Simulation summary

B2 PdCa (100) surface, terminated by half a plane of Ca, with Pd beneath
functional: r²SCAN
outer atoms move out from slab middle (Ca): -0.31 Å